Within LDA (VWN), monoclinic Zn₄Se₂STe (#6) is found to have an electron effective mass of 0.30 electron masses.

Within r²SCAN, Pb6CdSTe6 (R3m) is found to have an electron effective mass of 0.18 electron masses.

Within r²SCAN, monoclinic Nb₃VS₁₀ (#6) (remark: doubtful) is found to have an electron effective mass of 0.46 electron masses.

Within HSE, rhombohedral PbSnSSe (#160) (remark: doubtful: the gap is so narrow that the bands may be inverted) is found to have an electron effective mass of 0.12 electron masses.

Within r²SCAN, triclinic Be₂Zn₃CdSeS₃Te₂ (#1) is found to have an electron effective mass of 0.20 electron masses.

cubic Mg₂RuH₆ (#225) was studied in WC, where its electron effective mass equals 0.71 electron masses.

tetragonal Ca₂MgCrO₆ (#87) was studied in OFR2, where its electron effective mass equals 1.05 electron masses.

tetragonal Ca₂LaNbO₆ (#87) was studied in TASK (remark: doubtful), where its electron effective mass equals 1.02 electron masses.

Within r²SCAN, LiTaOsSi (F-43m) is found to have an electron effective mass of 0.33 electron masses.

tetragonal LiCd₂AlS₄ (#121) was studied in AK13, where its electron effective mass equals 0.40 electron masses.

Within r²SCAN, Zn2Cd3Te5 (I-4m2) is found to have an electron effective mass of 0.10 electron masses.

Within r²SCAN, hexagonal LiMgSb (#186) (remark: doubtful) is found to have an electron effective mass of 0.42 electron masses.

rhombohedral BeZn₄SSe₄ (#160) was studied in HSE, where its electron effective mass equals 0.17 electron masses.

YAgS2 (C2/m) was studied in MVS, where its electron effective mass equals 0.79 electron masses.

tetragonal Li₂ZnSiS₄ (#121) was studied in GGA-PBEsol, where its electron effective mass equals 0.28 electron masses.

Within r2SCAN+D4, Al2S2Te (I41md) is found to have an electron effective mass of 0.46 electron masses.